| Compound | Symmetry | Functional | Mean electron mass [electron masses] |
|---|---|---|---|
| ordered InSe0.5S0.5 | P6_3mc | PBE+D3(BJ) | 0.11 |